tetragonal TiRuCuSn intermetallic in I-4m2
functional: PET-OMAD-S (machine-learned potential)
elastic modulus C44: 54.02 GPa
Voigt-Reuss-Hill Poisson ratio ν_VRH: 0.395
polycrystalline longitudinal sound velocity: 4.881 km s⁻¹
speed of sound (shear waves, polycrystal): 2.034 km s⁻¹
θ_D from the mean sound velocity: 277.8 K

monoclinic SnSe2O6 in P21/c
functional: PBEsol
remark: without LO-TO splitting
highest Γ-point phonon frequency: 849 cm-1

tetragonal NiAuIn4 intermetallic in P4/mmm
functional: HSE06
remark: without LO-TO splitting
highest Γ-point phonon frequency: 182 cm-1

tetragonal CsNaCdS2 (cesium sodium cadmium sulfide) in I-4m2
functional: LDA+U
static dielectric constant: 10.7

tetragonal TiCrIr6 intermetallic in P4/mmm
functional: rMS-RPBEl
near-Fermi-level density of states (DOS, window half-width ≈ 0.4 eV): 0.718 states/eV per atom
near-E_F spin polarization: 25.27 %
largest on-site spin moment: 1.734 μB

hexagonal MnCoGe in P63/mmc, +1.5% uniaxial strain along [11-20]
functional: SevenNet-0 (machine-learned potential)
V/N: 12.4 Å³/atom

hexagonal ScInS2 (scandium indium sulfide) in P63/mmc, -3% biaxial strain in the (0001) plane
functional: r²SCAN
V/N: 21.5 Å³/atom

rhombohedral antimony, +1% biaxial strain in the (11-20) plane, other dimensions held
functional: r²SCAN+D3(BJ)-ATM
theoretical bandgap: 0.00 eV
expt.: unstrained Sb (amorphous): band gap 0.1 eV